Calculated properties

Task: estimate the DFT-PBEsol result for Ca2Fe2Sn2C [C2/m, no. 12].
Answer: formation energy -0.27 eV atom⁻¹

Task: estimate the DFT-PBEsol result for V4C2SnGe [P-6m2, no. 187].
Answer: formation energy -0.51 eV atom⁻¹

Task: estimate the DFT (LDA) result for Re3WTe2S2Se4 [Pm] (remark: doubtful: it includes the strain energy of another functional's geometry).
Answer: formation energy -0.23 eV atom⁻¹

Task: estimate the DFT-PBEsol result for Sc2Ti2O7 [Fd-3m, no. 227].
Answer: formation energy -3.30 eV atom⁻¹

Q: What does PET-OMat-S (machine-learned potential) give for PbAs [P-3m1, no. 164] (remark: doubtful: it includes the strain energy of another functional's geometry)?
A: The formation energy is 0.19 eV atom⁻¹.

Task: estimate the DFT (LDA) result for Ba2Pt4Sn3Bi [P-4m2, no. 115].
Answer: formation energy -0.78 eV atom⁻¹

Task: estimate the DFT-r2SCAN result for NbCo4Pt [F-43m, no. 216] (remark: doubtful).
Answer: formation energy -0.23 eV atom⁻¹

Task: estimate the DFT-HSE06 result for Mg3HgSe4 [Pmm2, no. 25] (remark: doubtful: it includes the strain energy of another functional's geometry).
Answer: formation energy -1.14 eV atom⁻¹